Calculated properties

Compound & Space group & System & Method & Remark & Result \\
\hline
rhombohedral WMoSi3C5 & R3m, No. 160 & -4.5% biaxial strain parallel to (0001) & r2SCAN & - & atomic volume 11 Å³ per atom \\
monoclinic Bi3SbTe3 & P21/m, No. 11 & - & PBEsol & doubtful: the gap is so narrow that the bands may be inverted & electron effective mass 0.08 m_0 \\
orthorhombic Cd4MgHgBe2Te8 & Imm2, No. 44 & +2.4% shear deformation between [001] and [010] & r2SCAN & - & electron effective mass 0.13 m_0 \\
cubic Ru-Co compound Ru7Co & Fm-3m, No. 225 & -1.6% biaxial strain parallel to (001) & GFN1-xTB (tight binding) & - & atomic volume 13 Å³ per atom \\